crystal; space group; case; method; volume [Å³/atom]
CdHg3Zn4Se8; #156; -; SevenNet-0 (machine-learned potential); 27.0
LaCrO4; #88; no spin; DFT (PBEsol); 13.0